First-principles data

MgScCu2 (P63/mmc) / DFT-PBEsol / elastic tensor component C33 161.4 GPa / elastic tensor component C44 33.41 GPa / Poisson's ratio (Hill) 0.323 / polycrystalline longitudinal elastic wave velocity v_l 5.167 km s⁻¹ / polycrystalline transverse sound velocity 2.641 km s⁻¹ / Debye temperature from elastic constants 347.5 K
Ir2In2B (Immm, orthorhombic), under 3 GPa pressure / r2SCAN+SOC / average DOS within approximately ±0.2 eV of the Fermi level 0.304 states/eV per atom
ordered TaW0.5Mo0.5 (Fm-3m, cubic) / DFT-r2SCAN / crystal density 15.94 g/cm³ / average distance from each atom to its closest neighbor 2.790 Å / a-axis length 6.443 Å / average nearest-neighbor distance at the 8-coordinate Mo site 2.790 Å
RbNa2BN2 (I4/mmm, tetragonal) / DFT-HSE06 / crystal density 2.968 g/cm³ / average distance from each atom to its closest neighbor 2.008 Å / a-axis length 4.341 Å / unit-cell edge length c 10.11 Å / average nearest-neighbor distance at the 20-coordinate Rb site 3.287 Å
CsAg2F3 (Immm, orthorhombic) / MS1 / formation enthalpy -1.5 eV/atom
Cs2SeI4 (I4/mmm, tetragonal) / DFT-r2SCAN / volume per atom 53 Å3/atom
Hf2SnC (R3m, rhombohedral) / DFT-r2SCAN / formation enthalpy -0.8 eV/atom
Ge2SSeTe2 (P3m1, trigonal) / HSE06+D3(BJ) / volume per atom 23 Å3/atom
LuPd2Ag (P4/mmm, tetragonal) / DFT-r2SCAN / wavenumber of the lowest-lying optical phonon at the Brillouin zone centre (negative if imaginary) 104.4 cm^-1
Ga3PSb2 (P3m1), on the lattice of Ga3PAs2 / DFT-PBEsol / average DOS within approximately ±0.2 eV of the Fermi level 0.048 states/eV per atom
B2CS (I-42d, tetragonal) / DFT-PBEsol / B_0 222 GPa
RuRhP (F-43m, cubic) / DFT-r2SCAN / average DOS within approximately ±0.2 eV of the Fermi level 0.929 states/eV per atom / Fermi velocity averaged over the Fermi surface 4.816 10⁵ m/s / isotropically averaged Drude plasma energy 7.465 eV / direction-averaged ρλ 5.756 10⁻¹⁶ Ω m²